Computed values

Sc2AuAl (P4/mmm), 197Au Mössbauer spectrum by r²SCAN => quadrupole splitting ΔEQ of Au -0.08 mm/s, zz component of the Au electric-field-gradient tensor in its principal axis system -0.76 ×10²¹ V/m², asymmetry parameter η of the Au EFG tensor 0.00
roterbärite (BiCuPdSe3), Pd(Bi) by HSE (remark: further charges may be stable) => transition level ε(+/0) measured from the VBM 0.15 eV, transition level ε(+/0) measured down from the CBM 0.85 eV, transition level ε(0/−) measured from the VBM 0.79 eV, transition level ε(0/−) measured down from the CBM 0.21 eV
SiAsS3 (C2/m) by r2SCAN + spin-orbit coupling => thermoelectric power of the undoped crystal at 900 K with density-of-states scattering 72 μV K⁻¹
In0.125Al0.375Ga0.5N/GaN heterostructure on a (0001) GaN substrate by HSE06 + spin-orbit coupling (remark: the electron barrier from the first layer into the second missed its lab check) => calculated energy gap of the first layer 3.436 eV